| crystal | symmetry | system | functional | remark | K_0 [GPa] | observed |
|---|---|---|---|---|---|---|
| monoclinic Mg₆O₅Se | C2/m, monoclinic | - | r2SCAN | - | 129 | - |
| tetragonal Fe₅Pt₄Ni intermetallic | P4/mmm, tetragonal | - | PET-OMat-S (machine-learned potential) | - | 157 | - |
| monoclinic Ni₃CoPt₄ intermetallic | C2/m, monoclinic | - | EAM (force field) | - | 219 | - |
| orthorhombic B₆NP₅ | Pmm2, orthorhombic | - | PET-MAD-S 1.6 (machine-learned potential) | - | 183 | - |
| LaPt | P63/mmc | - | PET-OMat-S (machine-learned potential) | - | 81 | - |
| Hg4SeSTe2 | I-4 | - | SevenNet-l3i5 (machine-learned potential) | - | 39 | - |
| rhombohedral Ca₂AuP (calcium gold phosphide) | R3m, rhombohedral | - | PBEsol | - | 42 | - |
| trigonal Ti₂C (titanium carbide) | P3̄m1, trigonal | - | HSE06 | - | 154 | - |
| hexagonal Zr₆CrSb₂ (zirconium chromium antimonide) | P6̄2m, hexagonal | - | PBEsol | - | 120 | - |
| rhombohedral SnS₂ (tin sulfide) | R3̄m, rhombohedral | - | r2SCAN+D3(BJ) | - | 36 | SnS2 (berndtite, P-3m1): bulk modulus 29 GPa (single crystal, linear P-V fit to 5 GPa, static compression) |
| orthorhombic ordered Cs₂AgP₀.₅As₀.₅ | Amm2, orthorhombic | - | PET-MAD-S 1.6 (machine-learned potential) | - | 18 | - |
| tetragonal CaSnTe₂ (calcium tin telluride) | P4/mmm, tetragonal | - | PET-MAD-S 1.6 (machine-learned potential) | - | 42 | - |
| hexagonal Ba₃As₂Bi | P6̄2m, hexagonal | - | PBEsol | - | 34 | - |
| cubic MnRuFeAl intermetallic | F4̄3m, cubic | - | PBEsol | not the ground state | 221 | - |
| tetragonal AgCo₂GaTe₄ (silver cobalt gallium telluride) | I4̄2m, tetragonal | - | SevenNet-0 (machine-learned potential) | not the ground state | 50 | - |
| TaCoGe2 | P4/nmm | - | r2SCAN | - | 180 | - |
| tetragonal HfZr₄Ag intermetallic | P4/mmm, tetragonal | - | PBEsol | - | 105 | - |
| tetragonal BaSb₄O₆ | P4/mmm, tetragonal | using the BaV₄O₆ cell parameters | r2SCAN | - | 453 | - |
| rhombohedral Mg₃Pt₂In₂ intermetallic | R3̄m, rhombohedral | - | PBEsol | - | 95 | - |
| orthorhombic ordered Mg₀.₅Zn₀.₅LaSn | Immm, orthorhombic | - | r2SCAN | - | 55 | - |
| MnFe3Ni8 | Fmmm | - | MACE-MPA-0 (machine-learned potential) | - | 186 | - |
| tetragonal CaCoAgSi₂ (calcium cobalt silver silicide) | I4̄m2, tetragonal | using the CaCoCuSi₂ cell parameters | r2SCAN | - | 152 | - |
| trigonal RbNaMoF₆ (rubidium sodium molybdenum fluoride) | P312, trigonal | - | SevenNet-0 (machine-learned potential) | - | 19 | - |
| rhombohedral ordered Sc₂SnTe₀.₂₅Se₀.₇₅ | R3̄m, rhombohedral | - | PET-OMat-S (machine-learned potential) | - | 62 | - |
| tetragonal ordered Cd₀.₄Hg₀.₆Te | I4̄m2, tetragonal | - | PET-OMat-S+D3(BJ) (machine-learned potential) | - | 39 | - |
| cubic Hf₃Sn intermetallic | Pm3̄n, cubic | - | PBEsol | - | 118 | - |
| monoclinic ScCr₅ intermetallic | C2/m, monoclinic | using the ScMo₅ cell parameters | r2SCAN | doubtful | 55 | - |
| tetragonal CO₂ | P4₂/mnm, tetragonal | - | optPBE-vdW | - | 10 | CO2 (Pa-3): bulk modulus 6.35 GPa (150 K, adiabatic) |
| monoclinic Ti₂CoSb (titanium cobalt antimonide) | P2₁/m, monoclinic | - | PBEsol | - | 131 | - |
| Nb4Ir3Pt | P2/m | - | PET-MAD-S 1.6 (machine-learned potential) | - | 236 | - |
| monoclinic ordered Ba₀.₅Sr₀.₅RuRh₂In₄ | P2/m, monoclinic | - | PBEsol | - | 76 | - |
| LuNi2TaO6 | R3 | - | CHGNet 0.3.0 (machine-learned potential) | - | 136 | - |